DFT results

- LaTiO2N (lanthanum titanium oxynitride) (Pna21, no. 33): r²SCANh volume 12.3 Å^3/atom
- Hf2B (C2/m, no. 12): r²SCAN volumetric mass density 12.67 g/cm^3, E_compound − E_competing phases 9 meV atom⁻¹, cohesion energy 6.83 eV atom⁻¹, density of states at the Fermi energy 0.38 per eV per atom